Simulation summary

CuGaSeTe (I212121) by PET-OMat-S+D3(BJ) (machine-learned potential) (remark: without LO-TO splitting) → highest zone-center phonon frequency 223 cm⁻¹
SrCaHgGe (I-4m2) by r2SCAN → density 6.052 g/cm³, mean distance to the nearest neighbour 3.294 Å, mean distance from Sr to its 8 nearest neighbours 3.294 Å, mean distance from Ca to its 8 nearest neighbours 3.294 Å
Zn4SeS3Cl4 (P1) by PBEsol → elastic Debye temperature 228.6 K
SrPt2Hg3 (P6/mmm), using the SrPt2Zn3 cell parameters by HSE06 → calculated band gap 0.00 eV
NaGaSe2 (P-3m1) by PBEsol → elastic Debye temperature 263.1 K
Cd2LaS3 (P-3m1) by PBEsol → lowest optical phonon at the zone centre (negative if imaginary) 58.54 cm⁻¹
Al5As4Sb (I-4m2), +0.5% uniaxial strain along [001] by PBEsol → calculated smallest direct gap 1.116 eV
Sc2PbTiO6 (R3), +2.4% equibiaxial strain in (0001) by LDA+U → calculated band gap 2.51 eV
ordered Cd0.75Zn0.25S0.5Te0.5 (P3m1), at 6 gigapascals by HSE06 (remark: without LO-TO splitting) → highest zone-center phonon frequency 341 cm⁻¹
LaZnCd (P63/mmc) by LDA → formation energy -0.33 eV per atom
Pb4S3Se (I4/mmm) by r2SCAN+SOC → volume 27.2 Å³ per atom
MnNiO2 (Cmmm), using the MgNiO2 cell parameters by N12 → net magnetic moment 1.06 μB per atom
Sn5Si7 (Cm) by PET-OMAD-S (machine-learned potential) → volume 27.2 Å³ per atom
Mo7Cu (P4/mmm) by r2SCAN → density of states within about 0.2 eV of the Fermi level 0.848 states/eV per atom
Sc3RuGaAl2Ge2 (Amm2) by PBEsol → elastic Debye temperature 472.2 K
PbClI (P-1) by r2SCAN+rVV10 → calculated band gap 2.99 eV